DFT results

## chalcopyrite ZnSiP2 [I-42d]
CHGNet 0.3.0 (machine-learned potential) results
shear modulus (VRH average): 15.23 GPa
Hill-averaged Young's modulus: 41.77 GPa
C11: 67.83 GPa
C12: 50.42 GPa
C13: 46.45 GPa
C33: 66.19 GPa